Y3ZnAl2 (P-3m1) / r2SCAN / imaginary part of the interband dielectric function at 0.5 eV 11 / imaginary part of the interband dielectric function at 0.75 eV 4.6 / imaginary part of the interband dielectric function at 1 eV 8.6 / imaginary part of the interband dielectric function at 1.25 eV 27 / imaginary part of the interband dielectric function at 1.5 eV 34 / imaginary part of the interband dielectric function at 2 eV 27
Hf2MnZn (P4/mmm) / r2SCAN / Hf 5d orbital occupancy per atom 3.3 / DOS-weighted average of E − EF over occupied Hf 5d states -2.01 eV / Mn 3d orbital occupancy per atom 5.7 / DOS-weighted average of E − EF over occupied Mn 3d states -2.42 eV / Zn 3d orbital occupancy per atom 9.9 / DOS-weighted average of E − EF over occupied Zn 3d states -7.36 eV